Simulation summary

GaAlB2N4 (space group R3m); PET-OMAD-S (machine-learned potential); VRH shear modulus G: 134.6 GPa; polycrystalline Young's modulus (Hill): 342.1 GPa; elastic tensor component C11: 417.0 GPa; elastic tensor component C12: 185.7 GPa; elastic tensor component C13: 98.32 GPa; elastic tensor component C33: 657.3 GPa
IrCo2Cu2Al10 (space group P4mm), +2% biaxial strain in the (001) plane; LDA; electronic DOS in a window of about ±0.4 eV centered on the Fermi energy: 0.443 states/eV per atom